DFT results

compound  system  method  remark  result
Mo(110) with adsorbed SiH2Cl  -  r2SCAN+rVV10//rev-vdW-DF2  the same calculation in rev-vdW-DF2 missed its lab check; some starts fell apart, so it may be short-lived  reaction energy to form it from the gases SiH4, HCl and H2 -3.25 eV
Rh(211) with adsorbed CCHCHCCHC(C)O  -  rev-vdW-DF2  this method missed its lab check  reaction energy to form it from the gases CH4, H2O and H2 7.41 eV
Ru(0001) with adsorbed CH3C(O)O  -  optB88-vdW//rev-vdW-DF2  the same calculation in rev-vdW-DF2 missed its lab check  reaction energy to form it from the gases CH4, H2O and H2 0.81 eV
O interstitial in low-density amorphous InGaZnO4 (5.53 g/cm³)  at a site where it rests at charge 0 as a peroxide ion, with O bonded to In at 2.29 Å, In at 2.29 Å, and O bonded to In at 2.12 Å, In at 2.22 Å, In at 2.31 Å, Fermi level at the conduction band minimum, against ½O2  DFT (r2SCAN)  a learned potential made the glass; not checked against measurements, and a related check on crystals missed; one site in one model  formation energy of the defect in the 0 charge state 1.03 eV; formation energy of the defect in the -2 charge state -0.98 eV